Simulation summary

PBEsol gives Co substituting for Ga in InGaN2 (P-4m2) (under -2% of biaxial strain in the (001) plane, 1 in 8) a total magnetization of the cell of 4.074 Bohr magnetons and a highest spin moment of any atom of 2.583 Bohr magnetons.
PBE+D3(BJ) gives the point defect P_Se (next to 1 Cd and 3 Mg) in MgCdSe2 (#156) (x_P = 25%) (remark: doubtful) a total magnetization of the cell of 0.255 Bohr magnetons and a highest spin moment of any atom of 0.124 Bohr magnetons.
r2SCAN+rVV10 gives the point defect S_As (site 4 of 5) in Al7P2As5 (#160) (1 in every 15 substituted) (remark: doubtful) a total magnetization of the cell of 0.111 Bohr magnetons and a highest spin moment of any atom of 0.009 Bohr magnetons.
PBE+D3 predicts that a neutral N vacancy (next to 3 Si) in GeSi5N8 (I-4) (28-atom cell) has a total magnetization of the cell of 1 Bohr magnetons and a highest spin moment of any atom of 0.460 Bohr magnetons.
revTPSS gives the point defect Eu_Ga in GaN (#36) (biaxial ε∥ = -1.2% on (11-20), 25% Eu) a total magnetization of the cell of 6 Bohr magnetons and a highest spin moment of any atom of 6.007 Bohr magnetons.
r2SCAN+rVV10 predicts that a neutral N vacancy (next to 1 In, 4 Sc and 1 Y) in YScInN3 (I4mm) (30-atom cell) (remark: doubtful) has a total magnetization of the cell of 0.111 Bohr magnetons and a highest spin moment of any atom of 0.012 Bohr magnetons.
r2SCAN+D3(BJ) predicts that the point defect Bi_S (site 2 of 2) in Mg3S2Se (#156) (1 in every 8 substituted) (remark: doubtful: the moment doesn't fit the electron count, so bands are partly filled on this k-mesh) has a total magnetization of the cell of 0.778 Bohr magnetons and a highest spin moment of any atom of 0.396 Bohr magnetons.
PBEsol gives the point defect V_Ge[0] in GeSi3 (#160) (biaxial ε∥ = +1.5% in (0001) ({111} in cubic indices), 28 atoms/cell) (remark: doubtful) a total magnetization of the cell of 0.000 Bohr magnetons.
r2SCAN predicts that a neutral Ti vacancy (site 1 of 3) in TiSiC2 (P3m1) (36-atom cell) has a total magnetization of the cell of 1.918 Bohr magnetons and a highest spin moment of any atom of 0.296 Bohr magnetons.
LDA gives the point defect Al_Ge in Ge2SiN4 (#122) (1 in every 8 substituted) a total magnetization of the cell of 1 Bohr magnetons and a highest spin moment of any atom of 0.033 Bohr magnetons.
PBE gives the point defect Li_Nb[0] in Li2TaNbO6 (#146) (simulation box of 40 atoms) a total magnetization of the cell of 4 Bohr magnetons and a highest spin moment of any atom of 0.897 Bohr magnetons.
RPBE predicts that the point defect Al_Ge in antifluorite Mg2Ge (1 in every 8 substituted) (remark: doubtful) has a total magnetization of the cell of 0.401 Bohr magnetons and a highest spin moment of any atom of 0.030 Bohr magnetons.